Calculated properties

formula & system & theory & remark & result \\
\hline
cyclo[C(O)CH$_{2}$CH$_{2}$CHCHCH$_{2}$CH$_{2}$CH]_ad + O_ad → cyclo[C(O)CH$_{2}$CH$_{2}$CCHCH$_{2}$CH$_{2}$CH]_ad + OH_ad on the (111) surface of Pt & - & r2SCAN+rVV10//rev-vdW-DF2 & not checked against measurements & reaction energy with each species adsorbed separately 0.01 eV \\
the reaction Ir(EtCp)(cod)* + H* → Ir(cod)* + EtCpH* on Ir(100) & EtCpH: 1-ethylcyclopentadiene, cod: 1,5-cyclooctadiene & r2SCAN+rVV10//rev-vdW-DF2 & this method puts whole depositions too far uphill & reaction energy with each species adsorbed separately -3.42 eV \\
Rh(CH$_{2}$CHCH)(ads) → Rh(ads) + CH$_{2}$CHCH(ads) on Rh(100) & - & rev-vdW-DF2 & this method puts whole depositions too far uphill & reaction energy with each species adsorbed separately -0.10 eV \\
hydroxylated (101) surface of α-cristobalite SiO$_{2}$, 4.9 OH nm⁻², all single silanols & reaction O-Ni(iPr-amd)* + H2 → O-NiH* + HiPr-amd (co-reactant's ligand exchange; following O-H* + Ni(iPr-amd)2 → O-Ni(iPr-amd)* + HiPr-amd; the grafted Ni is bonded to one O and one OH of the surface; iPr-amd = N,N'-diisopropylacetamidinato), 1.63 nm² surface cell & HSE06-D3(BJ)//r2SCAN+rVV10 & not checked against measurements; the reference surface isn't in its lowest form; the reference surface relaxed to a lower form & E$_{rxn}$ (separated products vs. separated reactants) 1.14 eV; energy of the adsorbed products relative to the separated reactants, before desorption -0.46 eV; energy of desorption of the gaseous product 1.60 eV \\
reaction Ni(iPr-dad)* → Ni(CH3CH(CH2)NCHCHNCH(CH3)CH3)* + H* on Al-terminated NiAl(100) & iPr-dad: 1,4-diisopropyl-1,4-diazabutadiene & rev-vdW-DF2 & this method puts whole depositions too far uphill & reaction energy with each species adsorbed separately -0.72 eV \\
the reaction AlH(CH3)I* → AlHI* + CH3* on Al/Cu-terminated η2-CuAl(001) (axes b < c < a) & - & rev-vdW-DF2 & this method puts whole depositions too far uphill & reaction energy with each species adsorbed separately 0.12 eV \\
dissociation step *Hf(NH)Br → *HfBr + *NH on the (100) facet of HfN terminated by both Hf and N & - & optB88-vdW//rev-vdW-DF2 & this method puts whole depositions too far uphill & reaction energy with each species adsorbed separately 2.31 eV \\
reaction Ru(dmbd)(CO)3* → Ru(CO)3* + dmbd* on Al/Ru-terminated RuAl(110) & dmbd: 2,3-dimethylbutadiene & RPBE//rev-vdW-DF2 & this method puts whole depositions too far uphill & reaction energy with each species adsorbed separately -1.23 eV \\